Computed values

According to r²SCAN, orthorhombic InAuPtPd [Pmmm, No. 47] has a bulk resistivity at room temperature of 11 μΩ cm. At the PBEsol level, tetragonal FeCu3S4 [I-42m, No. 121] shows a bulk resistivity at room temperature of 59 μΩ cm.